Formula & System & Method & Remark & Result \\
\hline
gas-phase reaction CH3CHNCH3 → CH3CHNCH2 + H & - & r2SCAN-D4//PBE0-D3(BJ) & not checked against measurements & ΔH$_{rxn}$ at 298 K 341.9 kJ mol⁻¹ \\
the gas-phase protolysis CuCl + HI → CuI + HCl & - & r2SCAN-D4//ωB97X-D3(BJ) & the same calculation in ωB97M-V missed its lab check on transition metals' reaction enthalpies & heat of reaction ΔH at 298 K -41.5 kJ mol⁻¹ \\
gas-phase reaction MoF6 + cyclo[NHSiH2NHSiH2] → Mo(cyclo[NSiH2NHSiH2])F5 + HF & second reactant: a molecular model of a silazane ring of two Si; surface modeled: silicon nitride & PBE0-D3(BJ)//ωB97X-D3(BJ) & not checked against measurements; a structure keeps a stray imaginary mode & heat of reaction ΔH at 298 K -4.6 kJ mol⁻¹ \\
gas-phase reaction Hdmpd → dmpd + H & Hdmpd: 2,4-dimethyl-1,3-pentadiene, dmpd: 2,4-dimethylpentadienyl & r2SCAN+rVV10//PBE0-D3(BJ) & not checked against measurements & ΔH$_{rxn}$ at 298 K 322.1 kJ mol⁻¹ \\
gas-phase reaction CHCCHCHCCH → CHCCHCHCC + H & - & CCSD(T)//PBE0-D3(BJ) & not checked against measurements & ΔH$_{rxn}$ at 298 K 542.7 kJ mol⁻¹ \\
the gas-phase reaction SiH(CH3)3 → Si(CH3)2 + CH4 & - & CCSD(T)//PBE0-D3(BJ) & not checked against measurements & ΔH$_{rxn}$ at 298 K 218.8 kJ mol⁻¹ \\
gas-phase reaction Al(hfac)(CH3)2 → Al(CF2C(O)CHC(CF3)O)(CH3) + CH3F & hfac: hexafluoroacetylacetonate & rev-vdW-DF2//PBE0-D3(BJ) & not checked against measurements & ΔH$_{rxn}$ at 298 K 128.5 kJ mol⁻¹ \\
gas-phase reaction CO2 → CO + O & - & CCSD(T)//PBE0-D3(BJ) & not checked against measurements & ΔH$_{rxn}$ at 298 K 519.0 kJ mol⁻¹ \\